Calculated properties

AuCu4Si [C2/m], neutral Si vacancy, 24-atom cell, from the pure elements by MACE-MPA-0 (machine-learned potential) → defect formation energy 0.6 eV
ordered Mg0.75Zn0.25InAsSe [R3m, no. 160] by DFT (PBEsol) → heat of formation -0.6 eV/atom
intermetallic Au3Cu5 [Cmmm, no. 65], neutral copper antisite on the gold site (next to 4 Au and 8 Cu), 32-site supercell by r2SCAN meta-GGA → mean radial displacement of the defect's first coordination shell (positive outward) -0.065 angstrom, largest host-atom relaxation distance 0.082 angstrom
AsHf4N2Sn [P-6m2, no. 187], neutral hafnium antisite on the tin site, 32-atom host supercell, chemical potentials taken from the elemental phases by r2SCAN meta-GGA (remark: doubtful) → defect formation energy 0.5 eV
FrCu3S2 [P-3m1], Ag substituting for Cu, 1 in 18 by HSE06 hybrid DFT → theoretical largest E_g near the Fermi energy 2.904 eV, theoretical HOMO-LUMO gap 2.904 eV
intermetallic Ta6AgAu3 [Amm2, no. 38] by EAM (force field) (remark: doubtful: it relaxed to a cell whose proportions differ from the given one's by over 8%) → transverse sound velocity v_t of the polycrystalline aggregate 1.653 km s⁻¹, Debye temperature from elastic constants 210.7 K
hafnium zirconium titanium nitride HfZr4TiN6 [P3m1, no. 156], neutral nitrogen vacancy (site 6 of 6), 36-site supercell by HISS+SOC → density of electronic states g(E) within roughly 0.4 eV on either side of the Fermi level 0.287 states/eV per atom
ordered Mg0.8Hg0.2Se0.2Te0.8 [I-4, no. 82] by DFT (PBEsol) → mean atomic volume 32 Å3/atom
InAl5P2As4 [P1], neutral In-on-Al antisite (site 4 of 5), 24-atom cell, from the pure elements by r2SCAN+D3(BJ)-ATM → defect formation energy 0.6 eV
yttrium bismuth sulfide Y5Bi4S [I4/m, no. 87], neutral bismuth vacancy, 30-site supercell by r2SCAN meta-GGA → mean radial displacement of the defect's first coordination shell (positive outward) -0.007 angstrom, largest host-atom relaxation distance 0.184 angstrom
AgSe3Sn2Te [R-3m, no. 166], neutral argon at an interstitial site, 28-atom host supercell, chemical potentials taken from the elemental phases by DFT (PBEsol) (remark: doubtful: a reported test of magnetic order or of stability may not show what is said of it) → defect formation energy 0.6 eV
intermetallic Mo3Cu4Al4 [Cm, no. 8] by AM05 → density of electronic states g(E) within roughly 0.4 eV on either side of the Fermi level 0.525 states/eV per atom
YInSe3 [P21/m], (100) surface, 7.0 Å film by r2SCAN meta-GGA → mean NN distance 2.627 angstrom, film thickness measured between the outermost atomic centers 5.073 angstrom, minimum distance between any two atoms 2.525 angstrom
Hf2N [Pnnm], (010) surface, 8.2 Å film by r2SCAN+D3(BJ)+SOC → density of electronic states g(E) within roughly 0.2 eV on either side of the Fermi level 0.771 states/eV per atom
cadmium mercury telluride Cd5HgTe6 [P1, no. 1], manganese on the cadmium site (site 4 of 5), substituted fraction x = 1/10 by r2SCAN meta-GGA → substitutional energy -0.1 eV
intermetallic Au14AgAl [P4/mmm, no. 123] by DFT-LDA → density of electronic states g(E) within roughly 0.4 eV on either side of the Fermi level 0.306 states/eV per atom